DFT results

compound & space group & theory & formation energy [eV per atom] \\
\hline
SrAl$_{2}$C$_{2}$ & P$\bar{3}$m1, trigonal & r2SCAN+rVV10 & -0.24 \\